Calculated properties

gaseous RhCl3 (name: rhodium trichloride) was studied in ωB97X-D3(BJ) (remark: a ground state's spin is unsure), where its center-to-ligand Rh-Cl separation equals 2.157 Å, its smallest Cl–Rh–Cl valence angle equals 104 degrees and its largest chlorine–rhodium–chlorine bond angle equals 105 degrees.
Within ωB97X-D3(BJ), the gas-phase ligand exchange Rh(CH2CHCHCH2)Cp + AlCl3 → Rh(CH2CHCHCH2)Cl + AlCpCl2 is found to have an interatomic distance R(Rh-Cl) of the newly created bond in the first product of 2.24 Å, a Rh–Cl Mayer bond order in the first product (new bond) of 0.85, a q_Hirshfeld(Rh) in product 1 of 0.33 e, a d(Al–C) of the new bond in the second product of 2.19 Å, a Mayer bond order of the second product's new aluminum–carbon bond of 2.18 and a Hirshfeld charge at the Al center of the second product of 0.46 e.
Within ωB97X-D3(BJ), the gas-phase protolysis RhCl(PF3)2 + N2H4 → Rh(NH2NH)(PF3)2 + HCl is found to have a distance between the Rh and Cl atoms of the reacting bond in the first reactant of 2.26 Å, a first-reactant Mayer bond order for the Rh–Cl bond that undergoes reaction of 0.86, an atomic charge of Rh in the first reactant from Hirshfeld population analysis of 0.13 e, a H–N bond length (reacting bond, second reactant) of 1.02 Å and a Mayer's bond order for the reacting hydrogen-nitrogen bond in the second-listed reactant of 0.99.
Within ωB97X-D3(BJ), the gas-phase abstraction pathway from RhCl₃ + SiCl₃ to RhCl₂ + SiCl₄ (remark: a ground state's spin is unsure) is found to have a distance between the Rh and Cl atoms of the reacting bond in the first reactant of 2.16 Å, a first-reactant Mayer bond order for the Rh–Cl bond that undergoes reaction of 1.09 and an atomic charge of Rh in the first reactant from Hirshfeld population analysis of 0.47 e.
the post-reaction complex of the ligand exchange RhCl(PF₃)₂ + Al(CH₃)₃ → Rh(CH₃)(PF₃)₂ + Al(CH₃)₂Cl in the gas phase (multiplicity = 1) was studied in ωB97X-D3(BJ), where its interatomic distance R(Rh-Cl) for the bond cleaved during the reaction equals 3.73 Å, its Mayer bond order for the rhodium–chlorine bond that undergoes cleavage in the reaction equals 0.00, its interatomic distance R(Al-C) for the bond cleaved during the reaction equals 3.01 Å, its Mayer bond order for the aluminum–carbon bond that undergoes cleavage in the reaction equals 0.06, its rhodium–carbon distance for the bond that the reaction forms equals 2.10 Å and its MBO of the Rh–C bond that forms in the reaction equals 0.91.
Within ωB97X-D3(BJ), the pre-reaction complex of the gas-phase silylation RhCl(CO)₂ + Si₂Cl₆ → Rh(SiCl₃)(CO)₂ + SiCl₄ (multiplicity = 1) is found to have an interatomic distance R(Rh-Cl) for the bond cleaved during the reaction of 2.32 Å, a Mayer bond order for the rhodium–chlorine bond that undergoes cleavage in the reaction of 0.63, a length of the silicon–silicon bond that breaks during the reaction of 2.33 Å, a breaking Si–Si bond order from Mayer analysis of 0.90, a rhodium–silicon distance for the bond that the reaction forms of 3.63 Å and a MBO of the Rh–Si bond that forms in the reaction of 0.00.
Within ωB97X-D3(BJ), the metathesis reaction RhCl(CO)₂ + Al(C₂H₅)₃ → Rh(C₂H₅)(CO)₂ + Al(C₂H₅)₂Cl in the gas phase is found to have a distance between the Rh and Cl atoms of the reacting bond in the first reactant of 2.24 Å, a first-reactant Mayer bond order for the Rh–Cl bond that undergoes reaction of 0.84, an atomic charge of Rh in the first reactant from Hirshfeld population analysis of 0.27 e, an Al–C bond length (reacting bond, second reactant) of 1.96 Å, a Mayer's bond order for the reacting aluminum-carbon bond in the second-listed reactant of 1.03 and an Al Hirshfeld charge (reactant 2) of 0.57 e.
Within ωB97X-D3(BJ), the gas-phase ligand exchange RhCl(PF3)2 + AlH3 → RhH(PF3)2 + AlH2Cl is found to have a distance between the Rh and Cl atoms of the reacting bond in the first reactant of 2.26 Å, a first-reactant Mayer bond order for the Rh–Cl bond that undergoes reaction of 0.86, an atomic charge of Rh in the first reactant from Hirshfeld population analysis of 0.13 e, an Al–H bond length (reacting bond, second reactant) of 1.59 Å, a Mayer's bond order for the reacting aluminum-hydrogen bond in the second-listed reactant of 0.95 and an Al Hirshfeld charge (reactant 2) of 0.49 e.